formula & space group & theory & remark & net magnetic moment μ [μ_B/atom] \\
\hline
hexagonal Ca2Sn & P63/mmc & r2SCAN+rVV10 & - & 0.00 \\
monoclinic MnScCrSe4 & P2/m & DFT-r2SCAN & the magnetic order is undecided & 1.14 \\
KLiTe & P4/nmm & r2SCAN+rVV10 & - & 0.00 \\
rhombohedral Zn2SnGeO6 & R3 & DFT-r2SCAN & - & 0.00 \\
monoclinic Pb2V2O7 & C2/c & r2SCAN+rVV10 & - & 0.00 \\
rhombohedral LaF3 & R-3c & r2SCAN+rVV10 & - & 0.00 \\
monoclinic Na2Sm3O(BO3)3 & Cm & DFT-r2SCAN & 4f moments left out & 0.00 \\
hexagonal Sc2Zr3Si3 & P63/mcm & DFT-PBEsol & - & 0.00 \\
InGe4SeBr2 & P-3m1 & r2SCAN+rVV10 & - & 0.00 \\
tetragonal TlThI & P4/nmm & r2SCAN+rVV10 & - & 0.00 \\
orthorhombic TlPbBr3 & Cmcm & r2SCAN+rVV10 & - & 0.00 \\
hexagonal NbTe2 & P63/mmc & DFT-r2SCAN & the magnetic order is undecided & 0.00 \\
orthorhombic perovskite BaZrS3 & - & DFT-r2SCAN & - & 0.00 \\
orthorhombic ScSnO(BO3) & Pnma & r2SCAN+rVV10 & - & 0.00 \\
monoclinic AcBiTe & P21/m & r2SCAN+rVV10 & - & 0.00 \\
hexagonal Hf6OsBi2 & P-62m & DFT-r2SCAN & - & 0.00 \\
Fe3V3AsSe3 & R3m & DFT-r2SCAN & - & 0.00 \\
CaTiO3 & Pnma & DFT (LDA) & - & 0.00 \\
InTeI & Pnnm & HSE06+D3 & - & 0.00 \\
monoclinic GeF3 & P21 & PBE0 & - & 0.00 \\
tetragonal Ba2CuS2Cl2 & I4/mmm & r2SCAN+rVV10 & - & 0.00 \\
triclinic RbLiBe2F6 & P1 & r2SCAN+rVV10 & - & 0.00 \\
rhombohedral CaPb3S4 & R-3m & DFT-r2SCAN & - & 0.00 \\
orthorhombic TaRhGe & Pnma & DFT-r2SCAN & - & 0.00 \\